Simulation summary

PBEsol+D3 gives ordered Cs0.5K0.5ZnAs (P-3m1) a volume of 27 Å³ per atom.
r2SCAN gives Ni5Fe2Nb (I4/mmm) (on the lattice of CrFe2Ni5) (remark: doubtful: it relaxed to a cell whose proportions differ from the given one's by over 8%) a transverse speed of sound in a polycrystal of 2.959 km/s and an elastic Debye temperature of 439.3 K.
PBEsol gives Cd5OTe4 (I-4m2) (at 0.5 GPa) a mean electron mass of 0.05 electron masses.
PBEsol gives Ga2ZnCoSr (P4/mmm) a density of states within about 0.2 eV of the Fermi level of 0.710 states/eV per atom.
HSE06 gives BaSr4Ca4 (I4/mmm) a volume of 52 Å³ per atom.
r2SCAN predicts that ordered Sn0.25Si0.25Ge0.5 (Pmm2) has a lattice constant a of 4.124 Å, a lattice constant b of 4.124 Å, a lattice constant c of 11.73 Å, a density of 4.862 g/cm³ and a mean distance to the nearest neighbour of 2.490 Å.
vdW-DF-cx predicts that Au2SrBa3O (C2/m) (-1% uniaxial strain along [010]) has a density of states within about 0.2 eV of the Fermi level of 0.751 states/eV per atom.
PBEsol predicts that Hf3AgCu2Zn3 (P-62m) has a volume of 16 Å³ per atom.